With RPBE ΔSCF on r2SCAN+rVV10 geometries, we obtain for an F atom (bonded to N; one of 3 alike) of intact adsorbed NF3 on clean C54-TiSi$_2$(001) (coverage 0.64 per nm²) (remark: its lab check passed, but had no case like this; the thin slab distorts; the surface is metastable, as it has a lower form; at best metastable, as a reacted form is lower) an E$_B$(F 1s) (E$_F$ = 0, calibrated to one experimental line) of 686.62 eV.
Calculations on the electron-impact fragmentation of W(CO)$_4$(OH$_2$) gas into the anion W(CO)$_4$⁻ and the cation H$_2$O⁺ with B2GP-PLYP-D3(BJ)//ωB97X-D3(BJ) (remark: not checked against measurements) yield a 0 K thermochemical limit for the reaction of 11.71 eV.
With r2SCAN+rVV10//rev-vdW-DF2, we obtain for the reaction CN* → C* + N* on Ni/Si-terminated NiSi(010) (axes b < a < c) (remark: the same calculation in rev-vdW-DF2 missed its lab check) an intrinsic activation energy of the surface step, from the adsorbed reactant of 1.96 eV.
Calculations on the polar Pca2₁ phase of Hf$_{0.5}$Zr$_{0.5}$O$_2$ with 3.12 cat.% Mn and compensating vacancies on 1.56% of O sites (stress-free, one quasi-random Zr16Hf15MnO63 cell, uniform polarization reversal with oxygen crossing the cation planes, through Pbcm) with r2SCAN+rVV10 (remark: this method missed its lab check; real films switch at far lower fields) yield a homogeneous-switching coercive field from the path's steepest slope, forward of 15.6 MV/cm and an intrinsic switching field from the maximum slope of the energy path, backward of 15.6 MV/cm.
With ωB97M-V/SMD//B3LYP-D4, we obtain for the first intermediate in the aqueous cleavage of the Si-N bond of Si(OH)3-N(SiH3)2 (a cluster model of silicon nitride) by F⁻ (3 further explicit waters, etchant at 1 mol/L, associative path; at this point: adduct) a bond order (Wiberg) of the Si–N linkage to the departing fragment of 0.68, a partial charge on the central Si from IAO population analysis of 1.86 e, a q$_{IAO}$(leaving N) of -1.33 e and a Wiberg bond index of the newly formed Si–F bond of 0.45.
With r2SCAN+rVV10 + harmonic transition-state theory on rescaled r2SCAN geometries and vibrations, we obtain for H hopping between interstitial positions in hexagonal vanadium disilicide (P6$_2$22, no. 180) (no tunneling, in the fastest direction, along [001], under 1 bar of H2, as if the solution stayed dilute and no compound formed) (remark: not checked against measurements) a log₁₀[Φ/(atoms m⁻¹ s⁻¹)] at 100 °C of 0.7, a log₁₀[Φ/(atoms m⁻¹ s⁻¹)] at 400 °C of 8.8 and a log₁₀[Φ/(atoms m⁻¹ s⁻¹)] at 800 °C of 12.6.
With r2SCAN on r2SCAN+rVV10 geometries, we obtain for a C atom (bonded to H and 3 C; one of 3 alike) of gaseous triisobutylaluminium (Al(iBu)3) (isolated molecule) a net Bader charge of the carbon atom in the ground state of 0.06 e, a final-state Bader charge of C, including the core-hole charge of -1.04 e and a highest minus lowest initial-state C 1s core-level shift (CLS) among like atoms of 0.13 eV.
With B2GP-PLYP-D3(BJ)//ωB97X-D3(BJ), we obtain for the gas-phase dissociative ionization e⁻ + i-Si4H10 → Si(SiH3)3⁺ + H + 2 e⁻ (remark: not checked against measurements) a 0 K thermochemical limit for the reaction of 10.65 eV.
Calculations on isolated Li atom on defective free-standing ML GaS (one V_S, upper face) with r2SCAN+rVV10 (remark: not checked against measurements) yield a through-sheet diffusion barrier from above, starting at the landing site of 1.52 eV and an E$_b$(bottom→top) through the sheet, referenced to the landing site of 1.66 eV.
Calculations on the gas-phase reaction Al(CH3)ClI → AlCl + CH3I with r2SCAN+rVV10//PBE0-D3(BJ) (remark: the same calculation in ωB97M-V missed its lab check on main-group barriers) yield a ΔH‡_298 (single step) of 374.3 kJ mol⁻¹.
Calculations on wz-AlN:Zn,Hf with 8.33% Zn and 8.33% Hf as percentages of all cation sites ((0001) film at +2% biaxial strain, one quasi-random Al40Zn4Hf4N48 cell) with r2SCAN+rVV10 (remark: this method missed its lab check) yield an electromechanical coupling coefficient k_t² of 14.9 %.
Calculations on the gas-phase reaction Hf(MeCp)2(CH3)2 + SiH3OH → Hf(OSiH3)(MeCp)(CH3)2 + MeCpH (second reactant: a molecular model of a lone silanol, in its smallest model; surface modeled: silica; MeCpH: 1-methylcyclopentadiene) with PW6B95-D3(BJ)//ωB97X-D3(BJ) (remark: not checked against measurements) yield a 298 K reaction enthalpy of 1.4 kJ mol⁻¹.
With r2SCAN+rVV10, we obtain for Cl-covered Ge(100) at 3.1 Cl atoms/nm², starting from the clean p(2×2) buckled-dimer surface (1.28 nm² cell) a total number of ruptured back bonds in the cell of 0.0.
With rev-vdW-DF2, we obtain for the reaction CH2N(CH2)CHC(CH2)O* → CH2NCHC(CH2)O* + CH2* on Cu(111) (remark: this method missed its lab check) an intrinsic activation energy of the surface step, from the adsorbed reactant of 1.49 eV.
With CCSD(T)//ωB97X-D3(BJ), we obtain for the formation of ZrF$_3$ and HF from ZrF$_4$ and a free H atom via gas-phase abstraction (remark: the same calculation in ωB97M-V missed its lab check on activation energies; its basis overbinds saddles with such heavy atoms, so the barrier is probably too low) a Δ‡H at 298 K (doublet PES, referenced to separated reactants) of 95.4 kJ mol⁻¹.
With r2SCAN+rVV10 on rescaled rev-vdW-DF2 geometries, we obtain for a layer of atomic F on the Si-terminated IrSi(011) surface (axes b < a < c, 10.2 F atoms/nm²) (remark: the same calculation in rev-vdW-DF2 missed its lab check on pure metals; metastable, as a structure with another adatom moved lies lower) a mean adsorption energy per F atom (F taken from gaseous HF minus ½ H2, negative if exothermic) of -1.05 eV.
With rev-vdW-DF2, we obtain for interstitial Cl in the subsurface of Si-terminated tetragonal MoSi$_2$(112) (1.2 Cl atoms/nm², most stable site up to 2.15 Å deep) (remark: a host atom moved far off its site; metastable, as a structure with a displaced host atom lies over 1 eV lower) a h_Cl above the clean-surface top atomic plane of -1.99 angstrom, a d$_{min}$(Cl–Mo) of 2.27 angstrom, a d$_{min}$(Cl–Si) of 2.32 angstrom and a Bader net atomic charge Q(Cl) of -0.79 e.
With transition-state theory on ωB97M-V//r2SCAN+rVV10, we obtain for the reaction O-H* + MoO2Cl2 → O-MoO2Cl* + HCl at a full inhibitor layer of acetylacetone (enol) (bound by Hacac + OH* → C5H7O2* + H2O; 3.0 per nm²) on hydroxylated m-ZrO$_2$($\bar{1}$11) with 4.5 bridging OH/nm² (1.33 nm² cell, gas at 10 Pa) (remark: not checked against measurements; with estimated vibrations) an E$_a$(from adsorbed state, 400 °C) in the Arrhenius rate law of 1.28 eV, a log10 of the first-order rate constant for reaction of the adsorbed species, in s⁻¹, at 400 °C of 3.6, a base-10 logarithm of the reverse rate coefficient in s⁻¹ at 400 °C of 5.4, an Arrhenius activation energy of the gaseous product's desorption step, 400 °C of 0.40 eV, a log10 of the desorption rate constant of the gaseous product in s⁻¹ at 400 °C of 12.2 and a log10 of the probability of reaction per gas-surface collision at 400 °C of -8.0.
With r2SCAN on r2SCAN+rVV10 geometries, we obtain for an N atom (in H6HfN3; bonded to 2 H and Hf; accepting an H bond from N; one of 3 alike) of the adsorbed product of the step N-HfCl(NH2)2* + NH3 → N-Hf(NH2)3* + HCl (earlier: HfCl4 binds at N-H and loses Cl as HCl, then NH3 replaces the grafted group's Cl with NH2, releasing HCl (twice)) on β-Si$_3$N$_4$(0001) termination carrying 6.0 NH$_2$ + 6.0 NH per nm² (coverage 0.67 per nm²) (remark: the product may have lower forms) a net Bader charge of the nitrogen atom in the ground state of -1.38 e, a final-state Bader charge of N, including the core-hole charge of -1.26 e, a gain in QTAIM electron population of the adsorbate due to the core hole (exaggerates the charge transfer) of 0.21 and a highest minus lowest initial-state N 1s core-level shift (CLS) among like atoms of 0.13 eV.
With LAK ΔSCF on r2SCAN geometries, we obtain for an In atom (neighbours O at 2.15, 2.15, 2.21 and 2.28 Å; H at 1.75 Å; nearest metal Zn at 2.87 Å; 1.75 Å from the defect) at interstitial H (charge -1; as H on metal; nearest metals In at 1.8 Å, In at 2.5 Å, In at 2.9 Å, In at 3.2 Å and Zn at 3.3 Å) in a-In–Ga–Zn–O with cation ratio In:Ga:Zn = 2:1:3 (remark: not checked against measurements; a learned potential made the glass; usually not the lowest form at this charge; without the cell's charged background, about 0.2 eV higher per unit of positive charge) an In 3d XPS binding energy shift vs. the mean over In atoms in the defect-free film of -0.10 eV.
With r2SCAN+rVV10 with HSE06 band edges, we obtain for the point defect Zn$_\text{In}$ in cubic indium(III) arsenide (F$\bar{4}$3m, no. 216) (in the growth that favours it most, with chemical potentials relative to the elements of -0.2 eV for Zn and -0.52 eV for In) (remark: not checked against measurements) a formation energy (charge -1, Fermi level at VBM) of 0.60 eV and a defect formation enthalpy with the Fermi energy at midgap of 0.39 eV.
Calculations on a Ga atom (with a share of the trapped electrons; neighbours O at 1.86, 1.87 and 1.90 Å; nearest metal In at 2.57 Å; 1.85 Å from the defect) at an O vacancy holding one H (charge -1; as H on metal; the missing O was bonded to 2 In, 1 Ga and 1 Zn; nearest metals Ga at 1.9 Å, Zn at 1.9 Å, In at 2.1 Å, In at 2.3 Å and In at 3.7 Å) in a-In–Ga–Zn–O with cation ratio In:Ga:Zn = 3:1:2 with r2SCAN (remark: such values missed their lab check; a learned potential made the glass; metals trap two of the electrons, and in HSE06 such forms are almost never as stable as charge +1) yield a ⁷¹Ga QCC (C_Q) of -12.9 MHz and an asymmetry parameter η of the electric field gradient tensor of 0.78.
With r2SCAN, we obtain for Si$_3$Ge (P-4m2) with a substitutional As concentration of 1.9×10²⁰/cm³ (1.56% of Ge lattice sites) (ordered alloy, periodic array of neutral dopants, at the undoped r2SCAN lattice, no spin-orbit coupling) (remark: not checked against measurements) an rms electron–defect scattering matrix element of the dopant multiplied by supercell volume Ω, for q = 0.40 Å⁻¹ at 0.20 eV from the conduction band edge of 60 eV Å³.
Calculations on the reaction RuO4 → RuO4* (between the inhibitors) at a full inhibitor layer of benzotriazole (bound by benzotriazole → C6H4N3* + ½ H2; 5.0 per nm²), less one molecule per cell, on pristine (100) surface of TiN (1.78 nm² cell, gas at 10 Pa) with transition-state theory on optB88-vdW//r2SCAN+rVV10 (remark: not checked against measurements; from a constrained structure, not a true saddle; the adsorbed precursor is ionized, so this holds only at about one per cell; the top may be a constrained point on the way into the layer; with estimated vibrations) yield a log10 of the site-normalised net rate (s⁻¹) at 150 °C, parallel reactions not considered of -3.8, a log10 of the site-normalised net rate (s⁻¹) at 250 °C, parallel reactions not considered of -3.0 and a log10 of the site-normalised net rate (s⁻¹) at 350 °C, parallel reactions not considered of -2.4.